With SevenNet-0 (machine-learned potential), we obtain for Sn5S2Te3 in Cm (+2% biaxial strain in the (001) plane, other dimensions held) (remark: doubtful: it relaxed to a cell whose proportions differ from the given one's by over 8%; without LO-TO splitting) a highest-frequency Γ mode without LO–TO splitting of 168 cm⁻¹.